Computed values

PET-OMAD-S (machine-learned potential) predicts that Pd₂PtTi (space group P4/mmm, #123) has a bulk modulus K of 202 GPa.
GW (G₀W₀@HSE06) gives Cl₆Rb₂Ti (space group P3̄m1, #164) a calculated energy gap of 5.04 eV.
r2SCAN predicts that ClCsHORb (space group P1, #1) has a lowest ω_opt(Γ) (< 0 if imaginary) of 29.65 cm⁻¹.
SCAN0 gives GeP₄Pb₂Sn (space group I4̄, #82) a calculated energy gap of 0.90 eV.
HSE12s gives La3Cu2 (space group Fmmm) an atomic volume of 28.4 Å^3/atom.
PBEsol gives SSeTe₂Ti₂ (space group R3m, #160) (lattice fixed to that of Mo₂SSeTe₂) a density of states N(E) averaged over approximately E_F ± 0.2 eV of 0.829 states/eV per atom.
CAM-B3LYP gives FH₂MgRb (space group P4/mmm, #123) a calculated E_g (direct) of 8.236 eV, a Hill shear modulus of 36.27 GPa, a Young's modulus (Voigt–Reuss–Hill average) of 86.52 GPa, a C11 of 69.92 GPa, a C12 of 28.48 GPa and a C13 of 31.78 GPa.
r2SCAN gives Hg₄MgSTe₄ (space group I4̄m2, #119) (biaxial ε_∥ = -0.75%, (001) plane) an ε_⊥ (normal to the (001) plane) of 1.080 %.
PBEsol gives Lu2NbVO8 (space group I-4) an ε(0) of 18.5.
r2SCAN gives InSb (space group I4₁/amd, #141) a ρλ along the c-axis of 8.224 10⁻¹⁶ Ω m².
vdW-DF2 gives SnZnSe2 (space group R3m) (remark: without LO-TO splitting) a highest Γ-point phonon frequency of 208 cm⁻¹.
PET-OMat-S+D3(BJ) (machine-learned potential) predicts that InN₄Sc₃ (space group Pmmm, #47) (biaxial ε_∥ = -1.2%, (010) plane) has a lowest ω_opt(Γ) (< 0 if imaginary) of 142.2 cm⁻¹.
PBEsol gives GePd (space group P4/nmm, #129) a calculated energy gap of 0.00 eV.
LDA gives GaGeIr (space group F4̄3m, #216) a formation energy from the elements of -0.30 eV atom⁻¹.
LDA+SOC gives Au₃FrS₂ (space group P3̄m1, #164) a hole conductivity effective mass (directional harmonic mean) of 0.366 m_0.
PET-OMat-S (machine-learned potential) predicts that AlAu₄Mg₃ (space group P4/mmm, #123) has an atomic volume of 17.7 Å^3/atom.
PBEsol gives Ag₂Ba₂S₄SeTeY₂ (space group Amm2, #38) (remark: doubtful: the cell and its end members may not have kept one structure) a mixing enthalpy with respect to Cmcm BaYAgS₂Se and Cmcm BaYAgS₂Te of 6.779 meV per atom.
r2SCAN gives Mg₅P₄Sr (space group P3̄m1, #164) a unit cell dimension a of 4.222 angstrom, a unit-cell parameter c of 13.80 angstrom, a density of 2.597 g/cm3 and an avg. NN distance r_NN of 2.644 angstrom.
PET-OMAD-S (machine-learned potential) gives AgPt₂Zn (space group Pmmm, #47) a Hill shear modulus of 41.42 GPa, a Young's modulus (Voigt–Reuss–Hill average) of 115.4 GPa, a polycrystalline Poisson's ratio ν (Hill average) of 0.393, a longitudinal wave velocity of the polycrystalline aggregate of 3.869 km/s, a transverse wave speed c_T in a polycrystalline solid of 1.623 km/s and a Debye temperature Θ_D from the average sound velocity of 222.2 K.
PBEsol predicts that AgPdY₂ (space group P4/mmm, #123) has a C33 of 114.7 GPa, a C44 of 33.85 GPa, a polycrystalline Poisson's ratio ν (Hill average) of 0.336, a longitudinal wave velocity of the polycrystalline aggregate of 4.148 km/s, a transverse wave speed c_T in a polycrystalline solid of 2.060 km/s and a Debye temperature Θ_D from the average sound velocity of 246.1 K.
r2SCAN+D3(BJ) gives HfMo3S6Te2 (space group P3m1) an atomic volume of 20.5 Å^3/atom.
r2SCAN gives AlGa₅P₆ (space group P3m1, #156) a density of 3.825 g/cm3, an avg. NN distance r_NN of 2.360 angstrom, a unit cell dimension a of 3.846 angstrom, a unit-cell parameter c of 19.02 angstrom and a mean bond length between the P site and its 4 nearest neighbours of 2.363 angstrom.
r2SCAN gives BIn₄N₂Sb₃ (space group R3m, #160) (remark: without LO-TO splitting) a highest Γ-point phonon frequency of 1045 cm⁻¹.
WC predicts that AgMg₆Pt (space group I4/mmm, #139) has a calculated energy gap of 0.00 eV.